Computed values

With r²SCAN with semicore states, we obtain for an O atom (bonded to 3 In at 2.09 to 2.23 Å) in amorphous indium gallium zinc oxide with an atomic ratio of In:Ga:Zn = 10:1:1 (quenched, defect-free, sample ID 6) (remark: such values missed their lab check; a learned potential made the glass) a quadrupole coupling C_Q of ¹⁷O of 5.36 MHz. Calculations on an O atom (bonded to 4 In; 3.97 Å from the defect) at an O vacancy (charge +2; the missing O was bonded to 4 In; nearest metals In at 2.2 Å, In at 2.4 Å, In at 2.5 Å, In at 2.8 Å and Zn at 3.3 Å) in amorphous indium gallium zinc oxide with an atomic ratio of In:Ga:Zn = 3:1:1 with HSE06 on r²SCAN geometries (remark: such values missed their lab check; a learned potential made the glass; includes a lasting rearrangement of the glass) yield a quadrupole coupling C_Q of ¹⁷O of -2.07 MHz. With LAK on r²SCAN geometries, we obtain for an O atom (bonded to 3 In; 3.78 Å from the defect) at an O vacancy holding two H (charge +2; as one H on metal and a hydroxyl; the missing O was bonded to 2 In, 1 Ga and 1 Zn; nearest metals Zn at 1.8 Å, Ga at 1.9 Å, In at 2.8 Å, In at 2.8 Å and In at 3.2 Å) in amorphous In-Ga-Zn oxide (In:Ga:Zn = 3:2:1) (remark: such values missed their lab check; a learned potential made the glass) a quadrupole coupling C_Q of ¹⁷O of 4.68 MHz. With HSE06 on r²SCAN geometries, we obtain for an O atom (bonded to 3 Ga; 3.00 Å from the defect) at an O vacancy with two H 3.4 and 5.8 Å away (charge +2; as one H on metal and a hydroxyl; the missing O was bonded to 2 Ga and 1 Zn; the metals nearest to the vacant site are Ga at 1.7 Å, Ga at 2.0 Å, Zn at 2.2 Å, Ga at 3.3 Å and Zn at 3.4 Å) in amorphous Ga-Zn oxide (Ga:Zn = 2:1) (remark: such values missed their lab check; a learned potential made the glass; includes a lasting rearrangement of the glass) a quadrupole coupling C_Q of ¹⁷O of 4.49 MHz. With LAK on r²SCAN geometries, we obtain for an O atom (of a hydroxyl; neighbours Ga at 1.91 Å (which has 4 O), In at 2.28 Å (5 O), In at 2.61 Å (6 O); H at 0.970 Å; 0.97 Å from the defect) at interstitial H (charge -1; as a hydroxyl; nearest metals Ga at 2.4 Å, In at 2.7 Å, In at 2.7 Å, In at 2.9 Å and In at 3.1 Å) in amorphous indium gallium zinc oxide with an atomic ratio of In:Ga:Zn = 4:1:1 (remark: such values missed their lab check; a learned potential made the glass; metals trap two of the electrons, and in HSE06 such forms are almost never as stable as charge +1; includes a lasting rearrangement of the glass) a quadrupole coupling C_Q of ¹⁷O of -7.02 MHz and a field-gradient asymmetry η of 0.69. With r²SCAN, we obtain for an O atom (bonded to 3 Ga; 3.33 Å from the defect) at interstitial H (charge -1; as a hydroxyl; nearest metals Ga at 2.4 Å, Ga at 2.5 Å, Ga at 2.6 Å, Ga at 2.6 Å and Ga at 2.9 Å) in amorphous oxide of Ga and Zn in the atomic ratio 5:1 (remark: such values missed their lab check; a learned potential made the glass; metals trap two of the electrons; includes a lasting rearrangement of the glass) a quadrupole coupling C_Q of ¹⁷O of 5.05 MHz and a field-gradient asymmetry η of 0.70. With LAK on r²SCAN geometries, we obtain for an O atom (bonded to 1 In and 3 Zn; to 1 In and 4 Zn without the defect; 2.14 Å from the defect) at an O vacancy (charge +2; the missing O was bonded to 4 Zn; nearest metals Zn at 1.9 Å, Zn at 2.0 Å, Zn at 2.1 Å, Zn at 2.9 Å and Zn at 3.3 Å) in amorphous oxide of In and Zn in the atomic ratio 1:5 (remark: such values missed their lab check; a learned potential made the glass; the sign means little, as η is near 1) a quadrupole coupling C_Q of ¹⁷O of 2.97 MHz. With HSE06 on r²SCAN geometries, we obtain for an O atom (bonded to 2 In and 1 Ga; 3.81 Å from the defect) at interstitial H (charge -1; as a hydroxyl; nearest metals Ga at 2.4 Å, In at 2.5 Å, In at 2.6 Å, In at 2.6 Å and In at 2.9 Å) in amorphous oxide of In and Ga in the atomic ratio 2:1 (remark: such values missed their lab check; a learned potential made the glass; it may ionize in a larger cell; metals trap two of the electrons, and in HSE06 such forms are almost never as stable as charge +1) a quadrupole coupling C_Q of ¹⁷O of 5.03 MHz.